[DFT-HSE06] diamond cubic Si, substitutional carbon impurity (C_Si), lowest-energy structure taken separately for each charge: principal value of the isotropic elastic dipole tensor, P, for q = 0 (positive = expansive) = -15.7 eV
[HSE06 on r2SCAN geometries] amorphous oxide of In and Zn in the atomic ratio 5:1, O atom (bonded to 3 In and 1 Zn; 2.82 Å from the defect) at an O vacancy holding one H (charge +1; as H on metal; the missing O was bonded to 3 In; nearest metals In at 2.1 Å, In at 2.3 Å, In at 2.5 Å, In at 3.1 Å and In at 3.2 Å) (remark: such values missed their lab check; a learned potential made the glass; the sign means little, as η is near 1): ¹⁷O C_Q = -2.51 MHz
[RPBE//rev-vdW-DF2] Ni2Al3 (P-3m1), (11-21) surface, outer planes as cut: Al/Al/Ni/Al at depths of 0.0/0.6/0.9/1.2 Å, axes: 4.0 × 4.0 × 4.9 Å (remark: not checked against measurements): γ_surf (at mid-range chemical potentials) = 1.59 J m-2
[PBE0-D3(BJ)] gas-phase reaction Al(CH3CH(CH2)CH3)2I → AlH(CH3CH(CH2)CH3)I + CH3C(CH2)CH3 (remark: the same calculation in ωB97M-V missed its lab check): reaction enthalpy at 298 K = 121.3 kJ mol⁻¹, ΔS at 298 K and 1 bar = 183 J/(mol K)